P6_3mc ZnO ((0001) epitaxial film, biaxial strain of -3%, spatially uniform P reversal passing through hexagonal BN-like layers) was studied in GGA-PBEsol (remark: the same calculation in r2SCAN+rVV10 missed its lab check; real films switch at far lower fields), where its intrinsic coercive field from the path's steepest slope (forward) equals 46.6 MV/cm and its intrinsic coercive field from the path's steepest slope (backward) equals 46.6 MV/cm.
Within r²SCAN, polar orthorhombic Hf0.5Zr0.5O2 whose cation sites are 6.25% La and 3.12% Si, with 1.56% of the O sites vacant to compensate (mechanically free, single SQS configuration Zr15Hf14La2SiO63, uniform polarization flip, spacer layers turn polar and polar layers turn into spacers) (remark: the same calculation in r2SCAN+rVV10 missed its lab check; includes an atom's hop to another site; real films switch at far lower fields) is found to have an intrinsic coercive field from the path's steepest slope (forward) of 23.1 MV/cm and an intrinsic coercive field from the path's steepest slope (backward) of 10.7 MV/cm.